Computed values

[PBEsol] AgCu4Al5 (Cm), neutral Cu vacancy (next to 2 Ag, 7 Al and 3 Cu), 30-atom cell: density of states within about 0.4 eV of the Fermi level = 0.213 states/eV per atom
[PBEsol] PtHfSe3Te, phosphorus atom occupying a tellurium lattice site (next to 1 Hf and 2 Pt) in a sheet, 16.7% P: density of states within about 0.4 eV of the Fermi level = 0.171 states/eV per atom
[PBEsol] AuCu3-type In3Y, neutral yttrium vacancy defect, 32-atom cell: density of states within about 0.4 eV of the Fermi level = 0.474 states/eV per atom
[MS2] Al4CuRu (No. 166), lead atom occupying an aluminum lattice site (next to 1 Cu and 3 Ru), 1 in 16 (remark: doubtful: the average over energy may be far from the value at the Fermi level itself, and can even change the other way): density of states within about 0.4 eV of the Fermi level = 0.373 states/eV per atom
[PBEsol] Zr3Ti2Si3 (P63/mcm), W substituting for Ti, 1 in 8: density of states within about 0.4 eV of the Fermi level = 0.573 states/eV per atom
[r2SCAN+rVV10] VTa2C3 (No. 15): density of states within about 0.4 eV of the Fermi level = 0.420 states/eV per atom
[revPBE] SnAuCe (No. 186): density of states within about 0.4 eV of the Fermi level = 1.488 states/eV per atom, spin polarisation near the Fermi level = 82.39 %, largest spin moment on one atom = 0.928 μB
[r2SCAN] SrBaSi4 (No. 10), lanthanum atom occupying a barium lattice site, 1 in 4: density of states within about 0.4 eV of the Fermi level = 0.296 states/eV per atom
[PBEsol] Pb8PtPd (No. 21): density of states within about 0.4 eV of the Fermi level = 0.498 states/eV per atom, energy of mixing from PtPb4 and PdPb4 in the Ccce structure = 0.671 meV/atom
[revPBE] Al6Co5Ru (No. 123), iridium atom occupying a cobalt lattice site (site 1 of 3), 1 in 10: density of states within about 0.4 eV of the Fermi level = 0.374 states/eV per atom
[PBEsol] PtSeTe (No. 156) (remark: doubtful): density of states within about 0.4 eV of the Fermi level = 0.330 states/eV per atom
[PBE] AlHf6SiC4 (No. 187), neutral hafnium vacancy defect (site 1 of 3), 36-atom cell: density of states within about 0.4 eV of the Fermi level = 0.276 states/eV per atom
[optB88-vdW] AlZr2N (No. 194), neutral aluminum vacancy defect, 32-atom cell: density of states within about 0.4 eV of the Fermi level = 0.480 states/eV per atom
[LDA] AlIn2AsSb2 (No. 22): density of states within about 0.4 eV of the Fermi level = 0.395 states/eV per atom
[PBE] GST124 (No. 166) (remark: doubtful: the average over energy may be far from the value at the Fermi level itself, and can even change the other way): density of states within about 0.4 eV of the Fermi level = 0.481 states/eV per atom
[PBEsol] NbSiC2 (No. 156), bismuth atom occupying a silicon lattice site (site 2 of 3), 11.1% Bi: density of states within about 0.4 eV of the Fermi level = 0.344 states/eV per atom
[PBE] WRuO5 (No. 38), nitrogen atom occupying an oxygen lattice site (next to 2 W), 20% N: density of states within about 0.4 eV of the Fermi level = 0.420 states/eV per atom
[PBEsol] tetrataenite (FeNi), platinum atom occupying a nickel lattice site, under +0.75% of biaxial strain in the (001) plane, 6.25% Pt: density of states within about 0.4 eV of the Fermi level = 0.798 states/eV per atom, spin polarisation near the Fermi level = -34.60 %, net spin moment of the cell = 51.36 μB, largest spin moment on one atom = 2.594 μB
[r2SCAN] TaTi2ZrSi8 (No. 25), antimony atom occupying a silicon lattice site (site 4 of 8), 6.25% Sb: density of states within about 0.4 eV of the Fermi level = 0.372 states/eV per atom
[WC] Cu2Ag (No. 164), lithium atom occupying a silver lattice site, 1 in 9 (remark: doubtful): density of states within about 0.4 eV of the Fermi level = 0.305 states/eV per atom
[PBE+D3(BJ)] Nb2Se3Te (No. 156), antimony atom occupying a selenium lattice site (site 1 of 3), under +1% of biaxial strain in the (0001) plane, 8.33% Sb: density of states within about 0.4 eV of the Fermi level = 0.695 states/eV per atom
[LDA] CoCu2SiS4 (No. 121) (remark: not the ground state): density of states within about 0.4 eV of the Fermi level = 0.474 states/eV per atom, spin polarisation near the Fermi level = -63.47 %, largest spin moment on one atom = 2.132 μB
[GFN1-xTB (tight binding)] MoTiS4 (No. 187), neutral sulfur on the molybdenum site, 24-atom cell (remark: doubtful: it relaxed to a cell whose proportions differ from the given one's by over 8%): density of states within about 0.4 eV of the Fermi level = 0.516 states/eV per atom
[PBE+D3(BJ)] Hf2SSe2Te (No. 156), neutral selenium vacancy defect (site 1 of 2), 24-atom cell: density of states within about 0.4 eV of the Fermi level = 0.341 states/eV per atom